Computed values

| compound | symmetry | system | theory | largest lasting moment of a d shell in the paramagnet [μB] | largest instantaneous moment of a d shell [μB] | mass enhancement of the quasiparticles |
|---|---|---|---|---|---|---|
| trigonal NiAg2CuIn2 | P3m1 | (0001) in-plane biaxial strain of -4.5% | PBEsol+DMFT | 0.057 | 0.931 | 1.166 |